HSE06 ΔSCF on r2SCAN+rVV10 geometries run on OH-terminated m-HfO2(-111) (terminal OH: 2.3 nm⁻², bridging OH: 2.3 nm⁻²), Hf atom (in C9H17HfN2O3; bonded to 2 N and 5 C, and to 2 O of the surface) of the adsorbed product of the step O-Hf(C5H5)(NMe2)2* + O3 → O-Hf(C5H5)(NMe2)(NMeCH2-OOOH)* (earlier: HfCp(NMe2)3 binds at O-H and loses NMe2 as HNMe2), adsorption density 0.76 nm⁻² (remark: its lab check passed, but had no case like this; its calibration, in a metal, may not carry over; the product may have lower forms; less sure for a transition metal in a compound) finished: Hf 4f7/2 core-electron binding energy (CEBE) from the adsorbate-free substrate's vacuum level on a scale anchored to one measured line = 21.16 eV
PBEsol ΔSCF on r2SCAN+rVV10 geometries run on amorphous SiO2 with 4.1 Si-CH3 groups/nm², Hf atom (in Cl3Hf; bonded to 3 Cl, and to O of the surface) of reacted HfCl4 (split into Cl3Hf (on O) and Cl (on Si)), adsorption density 0.69 nm⁻² (remark: its lab check passed, but had no case like this; one small patch, and a learned potential made the glass; its calibration, in a metal, may not carry over; other products may be lower; less sure for a transition metal in a compound) finished: Hf 4f7/2 core-electron binding energy (CEBE) from the adsorbate-free substrate's vacuum level on a scale anchored to one measured line = 22.36 eV